{"formula": "α-cristobalite SiO2(101) with 4.9 NH2 per nm²", "case": "etch step (*O)3SiF + HF(g) → (*O)2SiF2 + *OH (HF breaking the Si-O back bond), 1.63 nm² cell", "xc": "transition-state theory on rev-vdW-DF2//r²SCAN+rVV10", "remark": "r2SCAN+rVV10 missed its lab check on barriers; the surface is metastable, as it has a lower form", "log10 of the rate of crossing the barrier in s⁻¹ (from the gas at 1 Torr, per free site, 250 °C)": -4.4, "log10 of the rate of crossing the barrier in s⁻¹ (from the gas at 1 Torr, per free site, 600 °C)": -1.6, "log10 of the rate constant of crossing the barrier in s⁻¹ (from the adsorbed state, 25 °C)": -9.6, "log10 of the rate constant of crossing the barrier in s⁻¹ (from the adsorbed state, 250 °C)": -0.2, "log10 of the rate constant of crossing the barrier in s⁻¹ (from the adsorbed state, 600 °C)": 4.8}